DFT results

| compound | symmetry | system | functional | binding energy of a single interstitial Co atom [eV] | change in cell volume induced by one extra cobalt atom [Å³] | change in total magnetization of the cell upon insertion of one Co atom [Bohr magnetons] |
|---|---|---|---|---|---|---|
| AlB2-type zirconium diboride | #191 | point defect Co_i | DFT (r2SCAN) | -6.93 | 18.4 | 0.00 |